DFT results

According to rev-vdW-DF2, RhCl(CO)2 adsorbed on Si-terminated MnP-type RhSi(011) (axes b < a < c) precovered with 12.6 Si per nm² (supercell area of 1.58 nm²) (remark: the surface itself rearranges; an adsorbed state may be short-lived; it may split as it lands; the search may have missed a lower arrangement of the layer) has a closest Rh(ads)–Si(surf) contact of 2.37 Å, a closest Cl(ads)–Si(surf) contact of 2.17 Å, a longest Rh–C bond in the adsorbed species of 1.93 Å, a C–O bond length in the adsorbate of 1.15 Å and a Rh–Cl bond length in the adsorbate of 2.72 Å.